Computed values

* Ir1 Mn2 O4 (P2/m): r²SCAN average volume per atom 11.1 A^3/atom
* Ga1 Mn2 Nb1 (Fm-3m), spins ferromagnetic: r²SCAN magnetic moment per atom 1.38 μB per atom